In experiments on RbGeBr3 (perovskite), the band gap is 2.74 eV. According to HSE06+D3, rubidium germanium bromide (RbGeBr3) (R3m, no. 160) has a calculated VBM–CBM gap of 1.20 eV.

Experimentally, PbO (phase not stated) has a band gap of 2.8 eV. At the G0W0 with spin-orbit coupling level, PbO (Aem2) shows a calculated VBM–CBM gap of 2.90 eV.